## monoclinic Al2Ga2AsSb3 (Cm)
PBEsol results
remark: without LO-TO splitting
highest zone-center phonon: 345 cm-1

## rhombohedral PdIr2Y4 (R-3m)
PBEsol results
elastic constant C33: 144.5 GPa
elastic constant C44: 51.45 GPa
Poisson's ratio (Hill average): 0.329
longitudinal speed of sound in a polycrystal: 4.180 km/s
transverse speed of sound in a polycrystal: 2.109 km/s
elastic Debye temperature: 250.7 K

## tetragonal NbTl2CsTe4 (I-42m)
PET-OMat-S (machine-learned potential) results
formation energy: -0.52 eV/atom

## rhombohedral BiCsSTe(11-20) slab (R3m), 13.0 Å film
PBEsol results
ionization potential: 4.10 eV

## tetragonal AuIn3Sr4N4 (I4mm)
vdW-DF-C09 results
density of states within about 0.4 eV of the Fermi level: 0.372 states/eV per atom

## monoclinic Sc6As2S(010) slab (C2/m), 7.4 Å film
HSE06 results
theoretical band gap: 0.00 eV

## MnRh2Ga (Fm-3m), (110) surface, 8.4 Å film
HSE06 results
work function: 4.51 eV

## PdMnTe4, (010)-cut slab, about 8 Å thick ({11-20} on the underlying hexagonal axes), with Fe for the outermost Mn
HSE06 results
magnetic moment: 0.49 μB/atom

## monoclinic ZrHfSe3Te (Pm), neutral Te vacancy (next to 2 Hf and 1 Zr), 24-atom cell
r2SCAN+D3(BJ) results
remark: doubtful: the moment doesn't fit the electron count, so bands are partly filled on this k-mesh
net spin moment of the cell: 1.574 μB
largest spin moment on one atom: 0.317 μB

## Y6SbTe3S2 (C2/m)
PET-MAD-S 1.6 (machine-learned potential) results
remark: without LO-TO splitting
highest zone-center phonon: 272 cm-1

## trigonal NbZr2CN2 (P-3m1)
r2SCAN results
lattice constant a: 3.237 Å
lattice constant c: 7.871 Å
density: 7.334 g/cm³
mean distance to the nearest neighbour: 2.272 Å
shortest distance between two atoms: 2.239 Å

## orthorhombic Ga5AuTi6(001) slab (Immm), 17.7 Å film
HISS results
theoretical band gap: 0.00 eV

## orthorhombic GaAu2BaSi (Cmme), substitutional Ni on the Au site (4-fold site), 1 in 12
PET-OMat-S (machine-learned potential) results
substitution energy: 0.41 eV

## tetragonal CoIrMo2 (P4/mmm)
r2SCAN results
theoretical band gap: 0.00 eV

## trigonal ZnHgSe2 (P3m1), substitutional Ga on the Zn site (site 4 of 4), 1 in 12
r2SCAN+SOC results
remark: doubtful: it includes the strain energy of another functional's geometry
substitution energy: 1.20 eV

## hexagonal Sn2In3PdCa3(10-10) slab (P-62m), 19.6 Å film
SevenNet-l3i5 (machine-learned potential) results
surface energy: 0.50 J/m2

## hexagonal Hf5Si3 (P6_3/mcm), substitutional Zn on the Si site, 1 in 12
r2SCAN results
lattice constant a: 7.865 Å
lattice constant c: 5.502 Å
mean distance from the doped site to its 11 nearest neighbours: 2.900 Å
change in volume per atom: 0.444 %

## monoclinic Pt3PdCr (Cm)
PET-OMat-S (machine-learned potential) results
volume: 15.0 Å³/atom

## AgSn (P63/mmc)
r2SCAN results
lattice constant a: 4.382 Å
lattice constant c: 5.573 Å
density: 8.120 g/cm³
mean distance to the nearest neighbour: 2.837 Å
mean distance from Ag to its 8 nearest neighbours: 2.863 Å

## L12 Pt3In (Pm-3m), Cu substituting for In, 1 in 8
r2SCAN results
substitution energy: 1.62 eV

## FeNbGe2 (P4/nmm)
r2SCAN results
lattice constant a: 3.641 Å
lattice constant c: 9.234 Å

## trigonal NiPt2Co3Si3(11-20) slab (P3m1), 3.8 Å film
PBEsol results
mean distance to the nearest neighbour: 2.274 Å
distance between the film's outermost nuclei: 2.520 Å
shortest distance between two atoms: 2.211 Å

## orthorhombic Al5Co6Ti(010) slab (Cmmm), 12.0 Å film
LDA results
work function: 5.00 eV

## monoclinic Sc6Se5S (C2/m), neutral Sc on the Se site (site 2 of 3), 36-atom cell
r2SCAN results
density of states within about 0.4 eV of the Fermi level: 0.528 states/eV per atom

## tetragonal TiZrN2 (I4_1/amd)
r2SCAN+SOC results
density of states within about 0.4 eV of the Fermi level: 0.424 states/eV per atom

## WSSe, sheet
r2SCAN results
electron affinity: 3.85 eV

## trigonal Sn6Au3Ni2Pd(10-10) slab (P-3m1), 3.6 Å film
HSE06 results
remark: doubtful
work function: 4.45 eV

## triclinic InSe3 (P1)
HSE06+D3 results
volume: 29.7 Å³/atom

## CrRh2Te4 (C2/m), (110) surface, 7.5 Å film
r2SCAN results
surface energy: 0.70 J/m2

## Ba3CaSe4 (Cmmm)
r2SCAN results
hole mass (harmonic mean over directions): 0.499 m_e

## tetragonal CuIr2Sc3 (P4/mmm)
HSE12s results
density of states within about 0.4 eV of the Fermi level: 0.355 states/eV per atom

## TiTa2C2 (C2/c), (110) surface, 17.7 Å film
r2SCAN results
density of states within about 0.2 eV of the Fermi level: 0.462 states/eV per atom